According to r²SCAN, H on O's site in amorphous MgAl2O4 (mean over sites) (remark: the same calculation in HSE06 failed its lab check; a learned potential made the glass) has a (+1/0) defect level above the top of the valence band of 4.04 eV, a (0/-1) defect level above the top of the valence band of 3.43 eV and a (+1/-1) defect level above the top of the valence band of 3.73 eV.